Calculated properties

When orthorhombic Na₂CoO₂ in Pnma, orthorhombic is calculated with DFT-r2SCAN, the average volume per atom is 14 A^3/atom. We ran DFT-r2SCAN on cubic Os₂ZrSi in Fm3̄m, cubic (no spin) and found that its average volume per atom is 15 A^3/atom.